Calculated properties

compound & symmetry & theory & remark & result \\
\hline
rhombohedral Pb2ZrNbO6 & R3m & GGA-PBEsol & without LO-TO splitting & top optical phonon 764 cm⁻¹ \\
orthorhombic Rb2ZnO2 & Ibam & GGA-PBEsol & - & static permittivity 13.4 \\